Simulation summary

Q: What does r²SCAN give for beta-Ba3Y(BO3)3?
A: The vibrational free energy F_vib at T = 50 K is 83 meV per atom, the vibrational free energy F_vib at T = 100 K is 81 meV per atom, the vibrational free energy F_vib at T = 200 K is 70 meV per atom, the vibrational free energy F_vib at T = 298 K is 51 meV per atom, the vibrational free energy F_vib at T = 600 K is -38 meV per atom and the vibrational free energy F_vib at T = 1000 K is -209 meV per atom.